At the r²SCAN+rVV10 level, a freestanding Hf0.5Zr0.5O2 membrane with (011) faces and 8 cation layers, derived from the polar oIII polymorph (Pca2_1) (polar along c, Hf and Zr ordered in alternate layers, positive face with 1 adsorbed H2O minus 1 H⁺, negative face with 1 adsorbed H2O plus 1 H⁺, all per 37 Å²) (remark: not checked against measurements) shows a d_7,8 (cation layers numbered from the P+ surface) of 1.645 angstrom.
At the r²SCAN+rVV10 level, a freestanding ZrO2 membrane with (101) faces and 8 cation layers, derived from the polar oIII polymorph (Pca2_1) (polar axis c, in-plane lattice relaxed, with areas as cut, with 1 × (OH⁻ added on the positive face and H⁺ added on the negative face) per 37 Å² cell) (remark: not checked against measurements) shows a d_7,8 (cation layers numbered from the P+ surface) of 1.656 angstrom.
According to r²SCAN+rVV10, a freestanding HfO2 membrane with (011) faces and 8 cation layers, derived from the polar oIII polymorph (Pca2_1) (polarization along c, H2O adsorbed on both sides, 3 per side per 37 Å² surface cell) (remark: not checked against measurements) has a d_7,8 (cation layers numbered from the P+ surface) of 1.811 angstrom.